DFT results

Task: estimate the optB86b-vdW result for titanium gallium selenide (Ti₆Ga₂Se) (Fm3̄m).
Answer: computed direct gap Eg,dir 0.244 eV

Task: estimate the optB88-vdW result for Cs₂PoI₆ (Fm3̄m) (biaxial ε∥ = +1.5%, (110) plane).
Answer: computed direct gap Eg,dir 1.433 eV

Task: estimate the MN12-SX result for ZnAl2O4 spinel (Fd-3m) (+3% shear strain between [001] and [110]).
Answer: computed direct gap Eg,dir 5.847 eV

Q: What does HSEsol give for ordered Mg₀.₇₅Hg₀.₂₅Se (Pmm2) (with the lattice vectors of Cd₃HgSe₄)?
A: The computed direct gap Eg,dir is 1.962 eV.

Q: What does HSE06+D3(BJ) give for C₂H₆Hg₂O₆S₂ (C2/c) (at 3 GPa)?
A: The computed direct gap Eg,dir is 4.318 eV and the reciprocal of the direction-averaged inverse hole effective mass is 1.088 mₑ.

Task: estimate the GW (G0W0 from r²SCAN) result for ZnCd₅SSe₅ (P3m1) (biaxial ε∥ = -3%, (0001) plane).
Answer: computed direct gap Eg,dir 1.459 eV

Q: What does AM05 give for Ba2ZnWO6 (Fm-3m) (on the lattice of Sr2ZnWO6)?
A: The computed direct gap Eg,dir is 3.135 eV.

Q: What does DFT-r2SCAN give for indium aluminum oxide (InAlO₃) (R3c) (-1.5% (0001) biaxial strain, out-of-plane dimension fixed)?
A: The computed direct gap Eg,dir is 3.302 eV.